First-principles data

## low-density a-InGaZnO4 model with ρ = 5.53 g·cm⁻³, O atom (bonded to 2 In and 1 Ga; 2.68 Å from the defect) at an O vacancy holding two H (charge +2; as one H on metal and a hydroxyl; the missing O was bonded to 1 In, 1 Ga and 1 Zn; nearest metals Zn at 1.9 Å, In at 2.1 Å, Ga at 2.7 Å, Zn at 3.4 Å and Zn at 3.4 Å)
r2SCAN meta-GGA results
remark: not checked against measurements; a learned potential made the glass; without the cell's charged background, about 0.2 eV higher per unit of positive charge; with the core hole its sign may differ
initial-state O 1s core-level shift (CLS) from the mean O binding energy in the defect-free film: -0.09 eV
defect-induced initial-state shift in the O 1s binding energy of the same atom: 0.23 eV